amorphous HfO2 with 6.7 OH per nm², B atom (bonded to 3 H, and to O of the surface) of intact adsorbed BH3, coverage 0.84 per nm² | r2SCAN ΔSCF on r2SCAN+rVV10 geometries (remark: its lab check passed, but had no case like this; one small patch, and a learned potential made the glass) | core-level B 1s binding energy (from the vacuum level of the adsorbate-free surface, calibrated to one measured line) 194.01 eV
Cu2O(111) (clean surface), B atom (in B2H6; bonded to 3 H, and to O of the surface) of reacted B2H6 (rearranged), coverage 0.81 per nm² | HSE06 ΔSCF on r2SCAN+rVV10 geometries (remark: its lab check passed, but had no case like this; another termination may be more stable; the surface is metastable, as it has a lower form; includes a rearrangement of the slab; other products may be lower; less sure, as electrons probably drifted into a level that the hole pulls down) | core-level B 1s binding energy (from the vacuum level of the adsorbate-free surface, calibrated to one measured line) 195.02 eV
pristine (101) facet of anatase TiO2, B atom (bonded to 3 F, and to O of the surface) of intact adsorbed BF3, coverage 0.86 per nm² | PBEsol ΔSCF on r2SCAN+rVV10 geometries (remark: its lab check passed, but had no case like this) | core-level B 1s binding energy (from the vacuum level of the adsorbate-free surface, calibrated to one measured line) 198.92 eV
bare TiSi2 (001) substrate (C54 phase), B atom (bonded to 3 H, and to Si and 2 Ti of the surface) of intact adsorbed BH3, coverage 0.64 per nm² | r2SCAN ΔSCF on r2SCAN+rVV10 geometries (remark: its lab check passed, but had no case like this; the thin slab distorts; the surface is metastable, as it has a lower form; a bond of the surface opens) | core-level B 1s binding energy (from the Fermi level, calibrated to one measured line) 188.03 eV
SiO2/Si(001) stack, added B atom (bonded to 3 Si at 2.00 to 2.02 Å; 1.0 Å into the Si from the interface) at a Si dangling bond (backed by three Si, a model of the Pb1 centre) with B in place of the Si (charge -1; spin moment 1 μB; 1.0 Å into the Si from the interface) in a stack | HSE06 ΔSCF (remark: atoms' shifts narrowly missed their lab check; one small model of the interface; the mean of any spin-split line) | core-level B 1s binding energy (from the valence band maximum of Si, calibrated to one measured line) 186.66 eV